Simulation summary

At the r²SCAN+rVV10 on rev-vdW-DF2 geometries level, an ordered monolayer of the amine C8H19N (R-NH2 → RNH2*, R = octyl) on bare Ag(111) (remark: this kind of calculation missed its lab check; at one density or more, not every molecule is bonded to the surface) shows a grafting density giving the lowest per-molecule energy (of 3.97, 4.63 and 5.56) of 5.56 molecules/nm².